First-principles data

Compound & Symmetry & Theory & net magnetic moment μ [μ_B/atom] \\
\hline
Ba₂LaRuO₆ & No. 148 & MGGAC & 0.30 \\